Simulation summary

Co4Rh2WMo (Amm2) | PBEsol | mean density of states in a window of roughly ±0.2 eV centred on E_F: 0.744 states/eV per atom | near-E_F spin polarization: -4.35 % | largest atomic spin magnetic moment: 0.479 μB
MnCo2Fe3 (P-3m1) | WC | mean density of states in a window of roughly ±0.2 eV centred on E_F: 0.987 states/eV per atom | near-E_F spin polarization: 29.59 % | largest atomic spin magnetic moment: 2.642 μB
Fe3CrS4 (P-43m) | r2SCAN+SOC (remark: doubtful) | mean density of states in a window of roughly ±0.2 eV centred on E_F: 0.676 states/eV per atom | largest atomic spin magnetic moment: 2.840 μB | magnitude of the largest atomic orbital magnetic moment: 0.059 μB
Pd5Co (R32) | LDA | mean density of states in a window of roughly ±0.2 eV centred on E_F: 1.398 states/eV per atom | near-E_F spin polarization: -61.91 % | largest atomic spin magnetic moment: 2.097 μB
Ag2Cu7 (P-31m) | r2SCAN | mean density of states in a window of roughly ±0.2 eV centred on E_F: 0.274 states/eV per atom | shear modulus (VRH average): 44.95 GPa | isotropic Young's modulus in the Voigt–Reuss–Hill (VRH) scheme: 122.0 GPa | C11: 210.5 GPa | C12: 113.2 GPa | C13: 101.0 GPa
Sn2Hg2Se3Te (R3m) | PBEsol | mean density of states in a window of roughly ±0.2 eV centred on E_F: 0.203 states/eV per atom
AuCu3-type YSn3 (Pm-3m) | PBEsol | mean density of states in a window of roughly ±0.2 eV centred on E_F: 0.552 states/eV per atom | average Fermi velocity: 7.346 10⁵ m/s | shear modulus (VRH average): 20.23 GPa | isotropic Young's modulus in the Voigt–Reuss–Hill (VRH) scheme: 54.99 GPa | C11: 78.60 GPa | C12: 58.47 GPa
Pt4CaSrSb4 (P4mm), under biaxial strain of +4.5% in the (001) plane | OFR2 (remark: doubtful) | mean density of states in a window of roughly ±0.2 eV centred on E_F: 0.521 states/eV per atom | strain energy per atom: 21.16 meV/atom